La3Te2S (P-3m1, no. 164), under 6 GPa
functional: HISS
density of states within about 0.2 eV of the Fermi energy: 0.472 states/eV per atom

strontium carbonate (R3m, no. 160), [0001] axis strained uniaxially by +0.75%
functional: PBEsol
computed energy gap: 4.35 eV